First-principles data

triclinic Sn3GeSi2 [P-1] | DFT (PBEsol) (remark: doubtful: it relaxed to a cell whose proportions differ from the given one's by over 8%) | density of states within about 0.4 eV of the Fermi energy 0.102 states/eV per atom | highest Γ-point phonon frequency of the simulation cell 398.5 cm^-1 | formation energy referenced to the Imma phases of Ge2Si and Sn2Si 9.417 meV atom⁻¹
monoclinic Hf-Zr-Zn-Al compound Hf2ZrZn3Al6 [C2/m] | HSE03+SOC | density of states within about 0.4 eV of the Fermi energy 0.236 states/eV per atom | formation energy referenced to the P4/mmm phases of HfZnAl2 and ZrZnAl2 0.118 meV atom⁻¹